DFT results

crystal	symmetry	system	functional	remark	result
Ag3AsS3 (silver orthothioarsenite)	R3c	hole-type charge carriers	HSE06+SOC	-	Seebeck coefficient α for a doping density of 1e+18/cm³ at 900 K 561 uV/K; Seebeck coefficient α for a doping density of 1e+19/cm³ at 900 K 364 uV/K; Seebeck coefficient α for a doping density of 1e+20/cm³ at 900 K 179 uV/K
La2Te4O11	C2/c	holes	HSE06+SOC	-	Seebeck coefficient α for a doping density of 1e+18/cm³ at 900 K 730 uV/K; Seebeck coefficient α for a doping density of 1e+19/cm³ at 900 K 532 uV/K; Seebeck coefficient α for a doping density of 1e+20/cm³ at 900 K 336 uV/K; Seebeck coefficient α for a doping density of 1e+21/cm³ at 900 K 155 uV/K
Mg6PdO8	Fm-3m	holes	r2SCAN+SOC	The holes are so heavy that they may hop rather than move in bands, which the calculation assumes	Seebeck coefficient α for a doping density of 1e+18/cm³ at 900 K 927 uV/K; Seebeck coefficient α for a doping density of 1e+19/cm³ at 900 K 729 uV/K; Seebeck coefficient α for a doping density of 1e+20/cm³ at 900 K 531 uV/K; Seebeck coefficient α for a doping density of 1e+21/cm³ at 900 K 335 uV/K
DySBr	Pmmn	conduction electrons	HSE06 hybrid DFT	-	Seebeck coefficient α for a doping density of 1e+18/cm³ at 900 K -766 uV/K; Seebeck coefficient α for a doping density of 1e+19/cm³ at 900 K -568 uV/K; Seebeck coefficient α for a doping density of 1e+20/cm³ at 900 K -373 uV/K; Seebeck coefficient α for a doping density of 1e+21/cm³ at 900 K -189 uV/K
anti-K2NiF4-type Ba4Sb2O	-	hole-type charge carriers	r2SCAN+SOC	The undoped crystal's own electrons and holes change the coefficient by 10 μV/K or more up to 10¹⁸ per cm³ at 900 K, and the second set's often at heavier doping and lower temperature too. Those values hang on the gap, and on giving electrons and holes the same relaxation time. r2SCAN usually makes a gap too narrow. HSE06 gives these bands a gap of 0.95 eV	Seebeck coefficient α for a doping density of 1e+18/cm³ at 900 K 381 uV/K; Seebeck coefficient α for a doping density of 1e+19/cm³ at 900 K 375 uV/K; Seebeck coefficient α for a doping density of 1e+20/cm³ at 900 K 198 uV/K; Seebeck coefficient α for a doping density of 1e+21/cm³ at 900 K 92 uV/K
Mg4CdSe5	P3m1	holes	r2SCAN+SOC	-	Seebeck coefficient α for a doping density of 1e+18/cm³ at 900 K 583 uV/K; Seebeck coefficient α for a doping density of 1e+19/cm³ at 900 K 388 uV/K; Seebeck coefficient α for a doping density of 1e+20/cm³ at 900 K 213 uV/K; Seebeck coefficient α for a doping density of 1e+21/cm³ at 900 K 80 uV/K
BaCa2PdO5	Immm	electrons	r2SCAN+SOC	The undoped crystal's own electrons and holes change the coefficient by 10 μV/K or more up to 10²⁰ per cm³ at 300 K, up to 10²⁰ at 600 K and up to 10²⁰ at 900 K, and the second set's often at heavier doping and lower temperature too. Those values hang on the overlap, and on giving electrons and holes the same relaxation time. r2SCAN can close a real gap. HSE06 gives these bands a gap of 1.29 eV	Seebeck coefficient α for a doping density of 1e+18/cm³ at 900 K -134 uV/K; Seebeck coefficient α for a doping density of 1e+19/cm³ at 900 K -134 uV/K; Seebeck coefficient α for a doping density of 1e+20/cm³ at 900 K -136 uV/K; Seebeck coefficient α for a doping density of 1e+21/cm³ at 900 K -87 uV/K
niobium trisulphide-I	P-1	hole-type charge carriers	r2SCAN+SOC	The undoped crystal's own electrons and holes change the coefficient by 10 μV/K or more up to 10¹⁹ per cm³ at 600 K and up to 10²⁰ at 900 K, and the second set's often at heavier doping and lower temperature too. Those values, of which some even have their sign reversed, hang on the gap, and on giving electrons and holes the same relaxation time. r2SCAN usually makes a gap too narrow. HSE06 gives these bands a gap of 1.09 eV	Seebeck coefficient α for a doping density of 1e+18/cm³ at 900 K -240 uV/K; Seebeck coefficient α for a doping density of 1e+19/cm³ at 900 K -204 uV/K; Seebeck coefficient α for a doping density of 1e+20/cm³ at 900 K 182 uV/K; Seebeck coefficient α for a doping density of 1e+21/cm³ at 900 K 178 uV/K
La6CrO12	R-3	conduction electrons	r2SCAN+SOC	The undoped crystal's own electrons and holes change the coefficient by 10 μV/K or more up to 10¹⁸ per cm³ at 600 K and up to 10²⁰ at 900 K, and the second set's often at heavier doping and lower temperature too. Those values, of which some even have their sign reversed, hang on the gap, and on giving electrons and holes the same relaxation time. r2SCAN usually makes a gap too narrow. HSE06 gives these bands a gap of 2.03 eV; The electrons are so heavy that they may hop rather than move in bands, which the calculation assumes	Seebeck coefficient α for a doping density of 1e+18/cm³ at 900 K 467 uV/K; Seebeck coefficient α for a doping density of 1e+19/cm³ at 900 K -73 uV/K; Seebeck coefficient α for a doping density of 1e+20/cm³ at 900 K -423 uV/K; Seebeck coefficient α for a doping density of 1e+21/cm³ at 900 K -233 uV/K
Zr2RuPdSb2	I-42d	hole-type charge carriers	HSE06+SOC	-	Seebeck coefficient α for a doping density of 1e+18/cm³ at 900 K 709 uV/K; Seebeck coefficient α for a doping density of 1e+19/cm³ at 900 K 558 uV/K; Seebeck coefficient α for a doping density of 1e+20/cm³ at 900 K 365 uV/K; Seebeck coefficient α for a doping density of 1e+21/cm³ at 900 K 196 uV/K
beta-tin(II) selenide	Cmcm	conduction electrons	HSE06+SOC	-	Seebeck coefficient α for a doping density of 1e+18/cm³ at 900 K -75 uV/K; Seebeck coefficient α for a doping density of 1e+19/cm³ at 900 K -309 uV/K; Seebeck coefficient α for a doping density of 1e+20/cm³ at 900 K -174 uV/K
YAlSi	Cmcm	holes	r2SCAN+SOC	The undoped crystal's own electrons and holes change the coefficient by 10 μV/K or more up to 10²¹ per cm³ at 300 K, up to 10²¹ at 600 K and up to 10²¹ at 900 K, and the second set's often at heavier doping and lower temperature too. Those values hang on the overlap, and on giving electrons and holes the same relaxation time. r2SCAN can close a real gap	Seebeck coefficient α for a doping density of 1e+18/cm³ at 900 K 9 uV/K; Seebeck coefficient α for a doping density of 1e+19/cm³ at 900 K 9 uV/K; Seebeck coefficient α for a doping density of 1e+20/cm³ at 900 K 9 uV/K; Seebeck coefficient α for a doping density of 1e+21/cm³ at 900 K 7 uV/K